Calculated properties

SiH in P-3m1, sheet, 2 layers by PBEsol+D3 → electron affinity χ 3.0 eV
(11-20) AlCu2InO4 surface in No. 164, 7.8 Å thick film by DFT-PBE → electron affinity χ 4.2 eV
(11-20) ScInAlN3 surface in No. 156, 9.4 Å thick film by PW91 → electron affinity χ 4.0 eV
wurtzite MgTe in P63mc, (10-10) surface, 12.0 Å film by HSE06@PBE → electron affinity χ 3.1 eV
InGa2Sb3 in I-4m2, (100) surface, 8.9 Å film by DFT-PBEsol → electron affinity χ 4.1 eV
HfZrO4 in Pmmn, (010) surface, 3.6 Å film by DFT-PBE → electron affinity χ 2.5 eV
(010) ordered Sn0.5Si0.5O2 surface in No. 65, 6.4 Å thick film by LAK → electron affinity χ 5.6 eV
SiAs, sheet by DFT (LDA) → electron affinity χ 3.8 eV
(10-10) 2H-GaP surface, 13.4 Å thick film by WC → electron affinity χ 4.0 eV; vs experimental value: GaP (F-43m): electron affinity 4 eV (300 K)
MoTe2, sheet by DFT-HSE06 → electron affinity χ 3.7 eV
(100) MgPbO2 surface in No. 129, 6.4 Å thick film by vdW-DF-cx → electron affinity χ 3.5 eV
PbSnI6 in No. 146, 2D sheet, layer count 2 by HSE03 → electron affinity χ 5.3 eV
(11-20) AlB2P3 surface in No. 156, 8.5 Å thick film by DFT-PBE → electron affinity χ 4.7 eV
zinc-blende GaN in F-43m, (110) surface, 11.1 Å film by DFT-PBEsol → electron affinity χ 4.2 eV; vs experimental value: GaN (wurtzite, P63mc): electron affinity 4.1 eV (298 K)
(11-20) ordered InP0.5Sb0.5 surface in No. 156, 4.3 Å thick film by DFT (LDA) → electron affinity χ 3.9 eV
(100) t-HfO2 surface, 5.4 Å thick film by HSE06@PBE → electron affinity χ 1.7 eV; vs experimental value: HfO2 (phase not stated): electron affinity 2.5 eV
SnPtSe4 in No. 11, 2D sheet, 1-layer-thick film by rev-vdW-DF2 → electron affinity χ 4.7 eV
Be2YN2Br in P-6m2, (11-20) surface, 7.8 Å film by DFT-r2SCAN (remark: doubtful: the cells may differ in a second way, such as a distortion that only some of them made, so their differences needn't come from the stated change) → electron affinity χ 2.6 eV
(010) NaCoF4 surface in No. 65, 7.1 Å thick film by DFT-PBEsol → electron affinity χ 7.0 eV
InTe, sheet by DFT-PBEsol → electron affinity χ 3.8 eV
Zr2SnPtS8 in C2/m, sheet, 1 layer by PBE0@PBE → electron affinity χ 4.8 eV
Ga4AlAs5 in Cm, (010) surface, 8.2 Å film by AM05 → electron affinity χ 3.8 eV
(001) cristobalite SiO2 surface in No. 92, 8.6 Å thick film by DFT (LDA) → electron affinity χ 4.6 eV; vs experimental value: SiO2 (amorphous): electron affinity 0.9 eV (300 K, approximate)
CdHgS2 in P3m1, (11-20) surface, 4.2 Å film by DFT-PBEsol → electron affinity χ 4.0 eV
SnO2, (001)-oriented film, ca. 8 Å thick by DFT-HSE06 → electron affinity χ 5.7 eV
InSbTe3 in No. 160, 2D sheet, 1-layer-thick film by PBE+D3(BJ) (remark: doubtful) → electron affinity χ 4.5 eV
Pt3S2Se4 in No. 12, 2D sheet, 1-layer-thick film by DFT (LDA) → electron affinity χ 4.7 eV
(110) ordered Hf0.5Ti0.5O2 surface in No. 109, 9.4 Å thick film by HSEsol → electron affinity χ 4.2 eV
AlBN2, 2D sheet by DFT-PBE → electron affinity χ 2.0 eV
Hg2Zn3S4Se in Imm2, (010) surface, 7.9 Å film by r2SCAN+D4 → electron affinity χ 4.2 eV
GaAl2Sb3, (11-20)-oriented film, film thickness ~9 Å, {110}-oriented with respect to the parent cubic axes by DFT-r2SCAN → electron affinity χ 4.1 eV
Bi2Te3 in No. 166, 2D sheet, layer count 2 by r2SCAN+rVV10 → electron affinity χ 4.4 eV; vs experimental value: Bi2Te3 (R-3m): electron affinity 5.2 eV